Task: estimate the r²SCAN result for La2Pd6B (P4/mmm).
Answer: net moment 0.0 μB/atom

Q: What does r²SCAN give for LiMnS2 (Pmmn)?
A: The net moment is 0.0 μB/atom.

Task: estimate the r²SCAN result for Sc3AsSe2I2 (Immm).
Answer: electronic permittivity by r2SCAN 8.97

Task: estimate the r2SCAN+rVV10 result for NaSrAs (Pnma).
Answer: net moment 0.0 μB/atom

Q: What does r2SCAN+rVV10 give for Cs2Pb2ClF5 (Imm2)?
A: The largest coupling of a longitudinal thickness vibration is 15.0 %, the largest longitudinal piezoelectric stress coefficient is 1.01 C/m² and the hydrostatic piezoelectric coefficient is 17.7 pC/N.

Q: What does r²SCAN give for KRhGeO4 (Pnma)?
A: The volume is 14 Å³/atom.

Q: What does r²SCAN give for CdTl2Sb (P4/nmm)?
A: The net moment is 0.0 μB/atom.

Q: What does r²SCAN give for Y2CdZn2Si (P3m1)?
A: The density is 5.95 g/cm³, the cohesive energy is 3.31 eV/atom and the states at Fermi level is 0.161 per eV per atom.

Q: What does HSE06+D3 give for mercurous bromide (HgBr) (I4/mmm)?
A: The net moment is 0.0 μB/atom.

Task: estimate the HSE06 result for BiBrCl2 (Pnma).
Answer: computed band gap 3.9 eV

Q: What does r²SCAN give for Li2SrTiO4 (I-42m)?
A: The electronic permittivity by r2SCAN is 3.43.

Task: estimate the r2SCAN with the coupling to phonons result for Zr2TiTc2 (I4/mmm).
Answer: Sommerfeld coefficient γ in r2SCAN 38.77 mJ/(mol K²)

Q: What does GGA-PBEsol give for GaAl (P4/nmm)?
A: The energy of formation is 0.0 eV/atom.

Q: What does r2SCAN, averaged at 300 K give for Tl2Ge4O9 (P63/m)?
A: The mean hole mass is 1.73 mₑ.

Q: What does r²SCAN give for ordered inverse spinel magnesium orthotitanate?
A: The volume is 11 Å³/atom.

Task: estimate the r²SCAN result for niobium oxyphosphate (NbO(PO4)) (P4mm).
Answer: energy of formation -2.7 eV/atom

Q: What does r²SCAN give for Hg2SeBr2 (I-4m2)?
A: The mean electron mass is 0.15 m_e.

Q: What does r2SCAN+rVV10 give for OsSbP (Pmn2_1)?
A: The energy above competing phases is 51 meV/atom.

Q: What does r²SCAN give for lanthanum scandate (LaScO3) (R3c)?
A: The density is 5.77 g/cm³, the energy above competing phases is 21 meV/atom and the cohesive energy is 7.11 eV/atom.
Measurements on LaScO3 (perovskite, Pnma) find a density of 5.786 g/cm³ (from unit-cell volume).

Task: estimate the r2SCAN+rVV10, from the Fermi surface result for LaIr2B2 (Fddd).
Answer: mean plasma frequency 3.70 eV

Task: estimate the TASK result for Zn2NCl (Pna2_1).
Answer: computed excess of the least direct gap over the band gap in TASK 0.00 eV

Q: What does r2SCAN+rVV10 give for Mg2ScTaO6 (R3)?
A: The energy of formation is -3.3 eV/atom.

Q: What does HSE06 give for LiBI4 (I-4)?
A: The computed band gap is 3.8 eV.

Task: estimate the r²SCAN result for Na2Sm2Hg2Tl3 (P-3m1).
Answer: density 9.44 g/cm³, energy above competing phases 66 meV/atom and states at Fermi level 0.54 per eV per atom